elementary step Ta(CH3)3Cl2* + * → Ta(CH3)2Cl2* + CH3* on Si-terminated TaSi2(10-12) | harmonic transition-state theory on rev-vdW-DF2 (remark: this method missed its lab check on barriers) | log10 of the rate constant of the forward reaction in s⁻¹ at 200 °C: 10.2 | log10 of the rate constant of the forward reaction in s⁻¹ at 300 °C: 10.8 | log10 of the rate constant of the forward reaction in s⁻¹ at 400 °C: 11.2 | reactive sticking coefficient at 300 °C (log10): -0.6